DFT results

With PET-OMAD-S+D3(BJ) (machine-learned potential), we obtain for As1 O6 Sb1 Sr1 (P312, trigonal) an elastic stiffness coefficient c44 of 42.26 GPa, a Poisson's ratio (Voigt–Reuss–Hill average) of 0.299, a polycrystalline longitudinal elastic wave velocity vl of 5.744 km/s, a transverse acoustic velocity vT in polycrystalline form of 3.073 km/s and a ΘD (elastic) of 430.9 K.
With PET-OMAD-S (machine-learned potential), we obtain for B1 Cs1 N2 Na2 (I4/mmm, tetragonal) an elastic stiffness coefficient c44 of 20.65 GPa, a Poisson's ratio (Voigt–Reuss–Hill average) of 0.280, a polycrystalline longitudinal elastic wave velocity vl of 4.438 km/s, a transverse acoustic velocity vT in polycrystalline form of 2.452 km/s and a ΘD (elastic) of 319.9 K.
With PET-OMAD-S (machine-learned potential), we obtain for As1 Bi1 Ga2 (I4̄2d, tetragonal) an elastic stiffness coefficient c44 of 36.36 GPa, a Poisson's ratio (Voigt–Reuss–Hill average) of 0.268, a polycrystalline longitudinal elastic wave velocity vl of 3.612 km/s, a transverse acoustic velocity vT in polycrystalline form of 2.033 km/s and a ΘD (elastic) of 225.1 K.
With PET-OMat-S (machine-learned potential), we obtain for Cu1 Ni1 P2 Y1 (I4̄m2, tetragonal) (remark: doubtful: the cell is unstable against strain in DFT) an elastic stiffness coefficient c44 of 46.00 GPa, a Poisson's ratio (Voigt–Reuss–Hill average) of 0.321, a polycrystalline longitudinal elastic wave velocity vl of 5.495 km/s, a transverse acoustic velocity vT in polycrystalline form of 2.822 km/s and a ΘD (elastic) of 384.8 K.
With MACE-MPA-0 (machine-learned potential), we obtain for V6CO2 (P-31m) an elastic stiffness coefficient c44 of 64.10 GPa, a Poisson's ratio (Voigt–Reuss–Hill average) of 0.372, a polycrystalline longitudinal elastic wave velocity vl of 6.111 km/s, a transverse acoustic velocity vT in polycrystalline form of 2.760 km/s and a ΘD (elastic) of 391.3 K.
With SevenNet-l3i5 (machine-learned potential), we obtain for Al1 F6 Rb2 (P3̄m1, trigonal) an elastic stiffness coefficient c44 of 7.85 GPa, a Poisson's ratio (Voigt–Reuss–Hill average) of 0.312, a polycrystalline longitudinal elastic wave velocity vl of 3.302 km/s, a transverse acoustic velocity vT in polycrystalline form of 1.725 km/s and a ΘD (elastic) of 224.9 K.
Calculations on Cl2 I1 Rb1 (P6₃/mmc, hexagonal) with optB88-vdW yield an elastic stiffness coefficient c44 of -1.31 GPa.
With PET-OMat-S (machine-learned potential), we obtain for B2 Fe1 O6 Sc1 (R3̄, rhombohedral) (remark: not the ground state) an elastic stiffness coefficient c44 of 74.75 GPa, a Poisson's ratio (Voigt–Reuss–Hill average) of 0.277, a polycrystalline longitudinal elastic wave velocity vl of 8.736 km/s, a transverse acoustic velocity vT in polycrystalline form of 4.850 km/s and a ΘD (elastic) of 752.2 K.
With DFT (PBEsol), we obtain for As4 Be1 Cd1 Sn2 (I4̄2m, tetragonal) an elastic stiffness coefficient c44 of 41.62 GPa, a Poisson's ratio (Voigt–Reuss–Hill average) of 0.277, a polycrystalline longitudinal elastic wave velocity vl of 4.328 km/s, a transverse acoustic velocity vT in polycrystalline form of 2.403 km/s and a ΘD (elastic) of 273.8 K.
With PET-OMAD-S (machine-learned potential), we obtain for Cu1 Pt2 Y1 (I4/mmm, tetragonal) an elastic stiffness coefficient c44 of 55.46 GPa, a Poisson's ratio (Voigt–Reuss–Hill average) of 0.367, a polycrystalline longitudinal elastic wave velocity vl of 3.922 km/s, a transverse acoustic velocity vT in polycrystalline form of 1.798 km/s and a ΘD (elastic) of 237.0 K.
With PET-OMat-S (machine-learned potential), we obtain for Co1 Cu1 Ru2 (R3̄m, rhombohedral) an elastic stiffness coefficient c44 of 91.04 GPa, a Poisson's ratio (Voigt–Reuss–Hill average) of 0.276, a polycrystalline longitudinal elastic wave velocity vl of 5.751 km/s, a transverse acoustic velocity vT in polycrystalline form of 3.199 km/s and a ΘD (elastic) of 454.2 K.
Calculations on Ge1 Te4 Zn2 (I4̄, tetragonal) with SevenNet-l3i5 (machine-learned potential) yield an elastic stiffness coefficient c44 of 22.96 GPa, a Poisson's ratio (Voigt–Reuss–Hill average) of 0.279, a polycrystalline longitudinal elastic wave velocity vl of 3.217 km/s, a transverse acoustic velocity vT in polycrystalline form of 1.781 km/s and a ΘD (elastic) of 188.0 K.
With DFT (PBEsol), we obtain for ordered GaP₀.₈Sb₀.₂ (R3m, rhombohedral) an elastic stiffness coefficient c44 of 39.27 GPa, a Poisson's ratio (Voigt–Reuss–Hill average) of 0.255, a HV (empirical estimate) of 6.538 GPa, a polycrystalline longitudinal elastic wave velocity vl of 5.375 km/s, a transverse acoustic velocity vT in polycrystalline form of 3.083 km/s and a ΘD (elastic) of 365.8 K.
With PET-MAD-S 1.6 (machine-learned potential), we obtain for Ir1 Na1 S2 (P3̄m1, trigonal) an elastic stiffness coefficient c44 of 37.42 GPa, a Poisson's ratio (Voigt–Reuss–Hill average) of 0.255, a polycrystalline longitudinal elastic wave velocity vl of 4.575 km/s, a transverse acoustic velocity vT in polycrystalline form of 2.625 km/s and a ΘD (elastic) of 331.7 K.
Calculations on Cd2NH (R-3m) with DFT (LDA) yield an elastic stiffness coefficient c44 of -43.88 GPa.
Calculations on Ag2 Au1 Zr1 (I4̄m2, tetragonal) with PET-OMAD-S (machine-learned potential) yield an elastic stiffness coefficient c44 of 71.45 GPa, a Poisson's ratio (Voigt–Reuss–Hill average) of 0.386, a polycrystalline longitudinal elastic wave velocity vl of 3.811 km/s, a transverse acoustic velocity vT in polycrystalline form of 1.640 km/s and a ΘD (elastic) of 211.4 K.
With PET-OMAD-S (machine-learned potential), we obtain for C2 Ta1 V1 (P4mm, tetragonal) an elastic stiffness coefficient c44 of 128.5 GPa, a Poisson's ratio (Voigt–Reuss–Hill average) of 0.252, a polycrystalline longitudinal elastic wave velocity vl of 7.026 km/s, a transverse acoustic velocity vT in polycrystalline form of 4.044 km/s and a ΘD (elastic) of 620.5 K.
With PET-OMAD-S (machine-learned potential), we obtain for ordered Mg₀.₅Cd₀.₅Te (I4̄2d, tetragonal) an elastic stiffness coefficient c44 of 15.96 GPa, a Poisson's ratio (Voigt–Reuss–Hill average) of 0.367, a polycrystalline longitudinal elastic wave velocity vl of 3.296 km/s, a transverse acoustic velocity vT in polycrystalline form of 1.510 km/s and a ΘD (elastic) of 156.7 K.
With PET-OMAD-S (machine-learned potential), we obtain for C1 Ge3 Sn6 (R3m, rhombohedral) an elastic stiffness coefficient c44 of 18.84 GPa, a Poisson's ratio (Voigt–Reuss–Hill average) of 0.325, a HV (empirical estimate) of 3.194 GPa, a polycrystalline longitudinal elastic wave velocity vl of 3.747 km/s, a transverse acoustic velocity vT in polycrystalline form of 1.909 km/s and a ΘD (elastic) of 212.4 K.
With MACE-MPA-0 (machine-learned potential), we obtain for Al3 Cu1 Sn2 Y3 (P6̄2m, hexagonal) an elastic stiffness coefficient c44 of 56.67 GPa, a Poisson's ratio (Voigt–Reuss–Hill average) of 0.274, a polycrystalline longitudinal elastic wave velocity vl of 4.702 km/s, a transverse acoustic velocity vT in polycrystalline form of 2.622 km/s and a ΘD (elastic) of 309.7 K.
Calculations on Au1 Ru1 Sn4 (P4/mmm, tetragonal) with PET-OMat-S (machine-learned potential) yield an elastic stiffness coefficient c44 of 14.08 GPa, a Poisson's ratio (Voigt–Reuss–Hill average) of 0.394, a polycrystalline longitudinal elastic wave velocity vl of 3.209 km/s, a transverse acoustic velocity vT in polycrystalline form of 1.344 km/s and a ΘD (elastic) of 157.6 K.
Calculations on NbPtCuAl (F-43m) with DFT (r2SCAN) yield an elastic stiffness coefficient c44 of 69.12 GPa and a Poisson's ratio (Voigt–Reuss–Hill average) of 0.417.
Calculations on BaCa3S4 (P4/mmm) with SevenNet-l3i5+D3(BJ) (machine-learned potential) yield an elastic stiffness coefficient c44 of 22.05 GPa, a Poisson's ratio (Voigt–Reuss–Hill average) of 0.260, a polycrystalline longitudinal elastic wave velocity vl of 5.368 km/s, a transverse acoustic velocity vT in polycrystalline form of 3.057 km/s and a ΘD (elastic) of 344.3 K.
Calculations on Au4 Cu1 Ni1 (P4/mmm, tetragonal) with SevenNet-l3i5 (machine-learned potential) yield an elastic stiffness coefficient c44 of 19.71 GPa, a Poisson's ratio (Voigt–Reuss–Hill average) of 0.455, a polycrystalline longitudinal elastic wave velocity vl of 2.840 km/s, a transverse acoustic velocity vT in polycrystalline form of 0.817 km/s and a ΘD (elastic) of 110.2 K.